Calculated properties

Within DFT (PBEsol), BiSnY4S2 (P2/m, No. 10) is found to have a near-Fermi-level density of states (DOS, window half-width ≈ 0.2 eV) of 0.505 states/eV per atom, a Hill-averaged shear modulus G_H of 34.13 GPa, a Young's modulus (Voigt–Reuss–Hill average) of 88.67 GPa, a Voigt-Reuss-Hill Poisson ratio ν_VRH of 0.299, a speed of sound (longitudinal, polycrystalline) of 4.356 km/s and a speed of sound (shear waves, polycrystal) of 2.333 km/s.
Within DFT (PBEsol), Sn3CuAgAu7 (Imm2, No. 44) (uniaxially strained by -2.4% along [010]) is found to have a near-Fermi-level density of states (DOS, window half-width ≈ 0.4 eV) of 0.314 states/eV per atom, an elastic strain energy of 1.778 meV per atom and a σ_uniaxial (tensile > 0) of -1.186 GPa.
Pb6Se5 (C2/m) was studied in r2SCAN meta-GGA, where its near-Fermi-level density of states (DOS, window half-width ≈ 0.4 eV) equals 0.173 states/eV per atom.
Zr2TiSe3Te3 (P3m1, No. 156) was studied in HSE06 hybrid DFT (remark: doubtful: it includes the strain energy of another functional's geometry), where its formation energy equals -1.2 eV per atom.
Within HSE06 hybrid DFT, VHf2TiO8 (C222, No. 21) (at the lattice parameters of TiHf2NbO8) is found to have a total magnetic moment per atom of 0.1 Bohr magnetons per atom.
Within evGW0@r²SCAN, carbon dioxide (Pbcn, No. 60) is found to have a calculated electronic band gap of 11.0 eV.
Within HSE06 hybrid DFT, La2TiZnAs2O2 (P-4m2) (-1.5% uniaxial strain along [100]) is found to have a mean atomic volume of 19 Å3/atom.
Within HSE06 hybrid DFT, NbMn8Ru3 (P3m1) is found to have a near-Fermi-level density of states (DOS, window half-width ≈ 0.4 eV) of 0.731 states/eV per atom.
FeMnGe2 (P4/mmm, No. 123) ((100) biaxial strain, ε_∥ = -2.25%, ε_⊥ = 0) was studied in DFT (PBEsol), where its near-Fermi-level density of states (DOS, window half-width ≈ 0.2 eV) equals 0.728 states/eV per atom, its Fermi velocity averaged over the Fermi surface equals 3.080 10⁵ m/s, its spin polarization near E_F equals -29.02 %, its maximum atom-resolved spin moment equals 0.632 μB, its elastic strain energy equals 19.02 meV per atom and its mean in-plane stress (negative in compression) equals -11.81 GPa.
Within r2SCAN meta-GGA, Ta2Bi2O7 (Fd-3m, No. 227) (at the lattice parameters of Bi2Ir2O7) is found to have a near-Fermi-level density of states (DOS, window half-width ≈ 0.4 eV) of 0.515 states/eV per atom.
CuLuO3 (Pbcm, No. 57) (under +2.25% shear between [010] and [001]) was studied in r2SCAN meta-GGA (remark: doubtful), where its m_e* equals 4.38 m₀.
Within r2SCAN meta-GGA, BaSr2Cu4 (Immm) is found to have a calculated electronic band gap of 0.0 eV.
Within DFT (PBEsol), Al2In3P3As2 (R3m, No. 160) is found to have a m_e* of 0.07 m₀.
Within MACE-MPA-0 (machine-learned potential), ZnIr3Mn2 (P4/mmm, No. 123) (remark: not the ground state) is found to have a stiffness matrix element C44 of 125.1 GPa, a Voigt-Reuss-Hill Poisson ratio ν_VRH of 0.303, a speed of sound (longitudinal, polycrystalline) of 4.516 km/s, a speed of sound (shear waves, polycrystal) of 2.401 km/s and a Debye temperature from elastic wave velocities of 333.1 K.
Within r²SCAN+D3(BJ), AgSbS16F6 (C2/c, No. 15) (remark: doubtful) is found to have a m_e* of 2.20 m₀.
tin telluride (F-43m, No. 216) was studied in DFT (PBEsol), where its 589 nm reflectivity equals 31.50 %, its index of refraction at 589 nm equals 3.153, its imaginary refractive index (589 nm) equals 1.078, its index of refraction at 193 nm equals 1.012 and its imaginary refractive index (193 nm) equals 1.644. As measured, SnTe (Fm-3m) has a refractive index of 6.5.